Calculated properties

We ran r²SCAN on Sb at the Σ7 (21-30)[0001] symmetric tilt grain boundary in hcp Ru (one solute atom per 0.61 nm²) (remark: not checked against measurements; the host has moments that may be an artifact) and found that its E(solute at its most stable site on either fracture surface) − E(solute on a substitutional site in bulk Ru) is -3.47 eV.

We ran r²SCAN on Ti segregated to the coincidence interface between Ru(0001) and N-terminated TaN(0001) in the WC structure (1 solute per 1.01 nm², 16:13 surface unit cell match, twist angle 13.9°, TaN strain 2.2% and 2.2%) (remark: not checked against measurements; an idealized interface, with no sites tried inside the TaN; the fracture surfaces are metastable) and found that its free-surface segregation energy of a substitutional solute in bulk ruthenium, segregated to the TaN fracture surface (negative if bound) is -2.91 eV.